DFT results

r2SCAN meta-GGA predicts that CIn2Ti4 (No. 58) has a shear modulus G of 57 GPa and a tensile modulus of 146 GPa.